{"formula": "ScAlO3", "sg": "R-3", "xc": "LDA", "electron effective mass [mₑ]": 2.50}
{"formula": "cubic perovskite cesium lead bromide", "case": "-1.2% uniaxial strain along [110]", "xc": "PBE", "electron effective mass [mₑ]": 0.23}
{"formula": "BaPbSn2O6", "sg": "P4/mmm, no. 123", "case": "-0.5% uniaxial strain along [001]", "xc": "WC", "electron effective mass [mₑ]": 0.20}
{"formula": "BaPbCu4O4", "sg": "I-4m2", "xc": "MS2", "electron effective mass [mₑ]": 0.95}
{"formula": "BaB2S4", "sg": "Cc, no. 9", "xc": "PBEsol+D3", "remark": "doubtful: the k-points may have missed a band edge, or a crossing of bands", "electron effective mass [mₑ]": 1.42}
{"formula": "TiSn3S7Se", "sg": "P3m1", "xc": "LAK", "electron effective mass [mₑ]": 0.89}
{"formula": "GeSi2O6", "sg": "C2, no. 5", "xc": "LDA", "electron effective mass [mₑ]": 0.55}
{"formula": "PtPdSe2S2", "sg": "P21/c, no. 14", "case": "-0.8% biaxial strain in the (001) plane", "xc": "PBEsol", "remark": "doubtful: the k-points may have missed a band edge, or a crossing of bands", "electron effective mass [mₑ]": 0.60}
{"formula": "W4S5Se3", "sg": "P3m1, no. 156", "case": "-0.5% biaxial strain in the (0001) plane", "xc": "LDA", "electron effective mass [mₑ]": 0.48}
{"formula": "WMoS2Se2", "sg": "P3m1", "case": "+0.5% biaxial strain in the (0001) plane", "xc": "optB88-vdW", "electron effective mass [mₑ]": 0.54}
{"formula": "W3MoSSe7", "sg": "P3m1, no. 156", "case": "+1% biaxial strain in the (0001) plane", "xc": "r2SCAN+rVV10", "electron effective mass [mₑ]": 0.46}
{"formula": "Sr2HfTiO6", "sg": "Amm2, no. 38", "xc": "LAK", "remark": "doubtful", "electron effective mass [mₑ]": 3.02}
{"formula": "LiScCoH5", "sg": "P4/nmm, no. 129", "xc": "PBE", "remark": "doubtful: the gap is so narrow that the bands may be inverted", "electron effective mass [mₑ]": 0.46}
{"formula": "HfZrSi2O8", "sg": "I-4", "case": "+2% uniaxial strain along [001]", "xc": "PBE", "electron effective mass [mₑ]": 6.85}
{"formula": "zirconium dioxide (ZrO2)", "sg": "P42/nmc, no. 137", "case": "+3.6% uniaxial strain along [110]", "xc": "PBEsol", "electron effective mass [mₑ]": 0.72}
{"formula": "Al3As2Sb", "sg": "Imm2, no. 44", "xc": "PBEsol", "electron effective mass [mₑ]": 0.32}
{"formula": "CsNaF2", "sg": "R-3m, no. 166", "case": "+1.5% biaxial strain in the (0001) plane, other dimensions held", "xc": "PBEsol", "electron effective mass [mₑ]": 0.44}
{"formula": "Li2TaNbO6", "sg": "P4/m, no. 83", "case": "at 1.5 GPa", "xc": "PBE", "electron effective mass [mₑ]": 0.46}
{"formula": "HfZr2S3Se3", "sg": "P3m1, no. 156", "xc": "LDA (VWN)", "electron effective mass [mₑ]": 0.54}
{"formula": "Cd3STe2", "sg": "Cm, no. 8", "xc": "PBE", "remark": "doubtful: the gap is so narrow that the bands may be inverted", "electron effective mass [mₑ]": 0.05}
{"formula": "ZrWO5", "sg": "I4mm, no. 107", "xc": "PBEsol", "electron effective mass [mₑ]": 0.42}
{"formula": "NaAgI2O6", "sg": "Pc, no. 7", "xc": "PBEsol", "electron effective mass [mₑ]": 0.79}
{"formula": "WMoSSe3", "sg": "P3m1, no. 156", "xc": "GFN1-xTB (tight binding)", "electron effective mass [mₑ]": 0.93}
{"formula": "SnGe3Si2N8", "sg": "Pm", "case": "+2.25% shear strain between [001] and [010]", "xc": "r2SCAN+rVV10", "electron effective mass [mₑ]": 0.31}